crystal	space group	system	method	volume per atom [Å³/atom]
TaNbW2Ge2Si6	Pm	m/n superlattice, m = 1, n = 1	PET-MAD-S 1.6 (machine-learned potential)	14
BaSrTaSnO6	P4mm	m/n superlattice, m = 1, n = 1	MACE-MPA-0 (machine-learned potential)	15
Ta2HfNbV2C4	Pm	1 + 1 superlattice	MACE-MPA-0 (machine-learned potential)	12
Al2Ga2PAs2Sb	Cm	m/n superlattice, m = 2, n = 2	GFN1-xTB (tight binding)	24
AlInGa2Sb4	P222_1	m/n superlattice, m = 2, n = 2	PET-OMat-S (machine-learned potential)	25
TaNb5C3N3	P-62m	m/n superlattice, m = 2, n = 2	DFT (r2SCAN)	11
Na2BiSbS3Se	Imm2	m/n superlattice, m = 1, n = 1	PET-OMAD-S (machine-learned potential)	23
NaLiNb2O6	R3	m/n superlattice, m = 1, n = 1	DFT-PBE	12